With a constant relaxation time in r2SCAN with spin-orbit coupling, we obtain for RaBa2Sb2 (P-3m1) (temperature: 300, doping: 20) a thermopower at 300 K for electron doping of 10²⁰ cm⁻³ within the constant scattering time approximation of -85 μV K⁻¹ and a thermopower at 300 K for hole doping of 10²⁰ cm⁻³ within the constant scattering time approximation of 84 μV K⁻¹.
Calculations on half-Heusler TiPdSn (temperature: 300, doping: 20) with a constant relaxation time in r2SCAN with spin-orbit coupling yield a thermopower at 300 K for electron doping of 10²⁰ cm⁻³ within the constant scattering time approximation of -210 μV K⁻¹ and a thermopower at 300 K for hole doping of 10²⁰ cm⁻³ within the constant scattering time approximation of 246 μV K⁻¹.